formula  system  functional  remark  net spin on the atom (in its Voronoi cell) [electrons]  net s spin on the atom (in its PAW sphere) [electrons]  net p spin on the atom (in its PAW sphere) [electrons]
diamond cubic silicon  point defect Re_i, charge -1, spin 1, about Td symmetry, nucleus: Si with 4 Si at 2.36 Å, 6.08 Å from the atom with the most spin, mean of 24 alike  HSE06  sensitive to the k-mesh  0.005  0.001  0.001